DFT results

PBEsol + spin-orbit coupling predicts that Ca2NiPt2 (Immm) has a temperature coefficient of resistivity at 300 K of 0.36 % per K, an electrical resistivity at 77 K of 2.7 micro-ohm cm, a resistivity of a 8 nm nanowire along the most favorable of the three axes at 300 K of 28 micro-ohm cm, a current-weighted average electron MFP ⟨ℓ⟩ at 300 K of 18 nm, a τ_Drude (300 K) of 35 fs and a carrier thermal conductivity at 300 K according to the Wiedemann–Franz law of 48 W/(m K).

r2SCAN+rVV10 gives Rb2PtTe2 (Immm) (at 300 K) a κ_ph ∥ a of 3.5 W/(m K), a κ_L,b of 1.0 W/(m K) and a lattice part of the thermal conductivity along c of 1.2 W/(m K).

DFT-r2SCAN gives karrooite (magnesium dititanate) (Cmcm) a pressure coefficient dω/dp of the highest optical phonon of 5.2 cm-1/GPa, a mode Grüneisen parameter of the highest-frequency phonon of 1.15, a minimum of −∂ln ω_i/∂ln V over modes with ω_i ≥ 50 cm-1 of -1.31 and a K_0 of 176 GPa. In the lab, it shows a bulk modulus of 158 GPa (karrooite (pseudobrookite type), disordered cations, K' fixed at 4, high-pressure X-ray diffraction).

HSE06 + spin-orbit coupling gives hole transport in Ba2 Ge1 S2 Te2 (P21/m) a thermopower S with 1e+18 carriers/cm³ at 600 K of 524 uV/K, a thermopower S with 1e+19 carriers/cm³ at 600 K of 329 uV/K, a thermopower S with 1e+20 carriers/cm³ at 600 K of 153 uV/K and a thermopower S with 1e+21 carriers/cm³ at 600 K of 40 uV/K.

r2SCAN+rVV10 predicts that I2 O1 Ta1 (C2/m) (at 300 K) has a lattice thermal conductivity of 13 W/(m K), a phonon thermal conductivity of the isotopically pure crystal of 13 W/(m K), a lattice thermal conductivity of a polycrystal with 100 nm grains of 8.8 W/(m K), a phononic thermal diffusivity of 9.2 mm²/s, a volumetric heat capacity at constant volume of 1.40 MJ/(m³ K) and a heat-capacity-weighted phonon–phonon linewidth in per cent of frequency of 0.95.

r2SCAN+rVV10 predicts that Pd2 Te3 (P-3m1) has a mean force-constant self-term for Pd of 107 N/m and a mean force-constant self-term for Te of 89 N/m.

DFT-r2SCAN predicts that N3 P1 Zr1 (C2/c) has a maximum phonon frequency of 1185 cm^-1, a highest LO phonon frequency at Γ of 1149 cm^-1, a mean phonon frequency of 512 cm^-1, a first-moment Debye temperature of 983 K, a widest phononic band gap of 113 cm^-1 and a zero-point energy of 95.3 meV atom⁻¹.

r2SCAN+rVV10 predicts that Ge1 P1 S1 (Pnna) (remark: without LO-TO splitting) has a maximum zone-center phonon frequency (no LO-TO splitting) of 434 cm^-1.

HSE06 + spin-orbit coupling gives electrons in orthorhombic LaScO3 (Pnma) a thermopower S with 1e+18 carriers/cm³ at 600 K of -651 uV/K, a thermopower S with 1e+19 carriers/cm³ at 600 K of -454 uV/K, a thermopower S with 1e+20 carriers/cm³ at 600 K of -264 uV/K and a thermopower S with 1e+21 carriers/cm³ at 600 K of -121 uV/K.

DFT-r2SCAN predicts that Cd1 F7 Tl1 Zr1 (Cmcm) (remark: has imaginary modes; without LO-TO splitting) has a maximum zone-center phonon frequency (no LO-TO splitting) of 590 cm^-1.

DFT-HSE06 gives La1 Li1 O4 Ti1 (P4/nmm) an ε_inf of 4.23, a RI of 2.06, an optical anisotropy Δn of 0.048, a reflectivity below the band gap of 0.120 and an electronic polarizability of 10.6 Å³ per formula unit.

r2SCAN+rVV10 gives Al1 As3 Ba3 (Cmce) (at 600 K) a cubic force at classical thermal amplitudes (% of harmonic) of 29, a percent of heat-carrying phonon scattering due to four-phonon processes of 10 and a 100 × κ_C/(κ_P + κ_C) of 30.

DFT-r2SCAN predicts that Ir1 Si2 Zr2 (P4/mbm) has a Drude plasma frequency in the a direction of 1.7 eV and a plasma energy along the c axis of 3.1 eV.

DFT-r2SCAN predicts that wurtzite zinc monosulfide has an ε_inf of 5.38, an ionic part of the relative permittivity of 3.02, a RI of 2.32, an optical anisotropy Δn of 0.023, a reflectivity below the band gap of 0.158 and an electronic polarizability of 5.55 Å³ per formula unit. When ZnS (cubic, F-43m) is measured, the electronic permittivity is 5.13. When ZnS (phase not stated) is measured, the refractive index is 2.3 (visible spectrum). When ZnS (wurtzite, P63mc) is measured, the size of the birefringence is 0.02.

DFT-HSE06 gives Ge3 Se2 Te1 (P3m1) an ε_inf of 25.5, a RI of 5.05, an optical anisotropy Δn of 0.425, a reflectivity below the band gap of 0.448 and an electronic polarizability of 30.9 Å³ per formula unit.

DFT-r2SCAN predicts that the C 1s core level of C16H12CoN2O6 (P21/c) (reference: graphite, in space group 194) has a binding energy with respect to the top of the valence band of 284.68 eV, a ΔBE of 0.28 eV, an initial-state term of the binding energy shift ΔE_B of -0.70 eV and a screening contribution to the core-level shift of 0.98 eV.